orthorhombic RaAu2Cl6 [Immm, orthorhombic] by r²SCAN => V/N 29 Å^3/atom